Simulation summary

SrAu2Sn2 (space group #11) by r2SCAN meta-GGA → D_calc 9.486 g/cm^3, mean NN distance 2.864 Å, lattice parameter a 4.794 Å, lattice parameter b 4.657 Å, c 11.28 Å, lattice angle β of the conventional cell 92.00 °
TiHfMoC3 (space group #44) by r2SCAN meta-GGA → D_calc 9.094 g/cm^3, mean NN distance 2.190 Å, lattice parameter a 3.132 Å, lattice parameter b 4.433 Å, c 9.426 Å, mean distance d_avg of the 6 nearest atoms from the Mo site 2.214 Å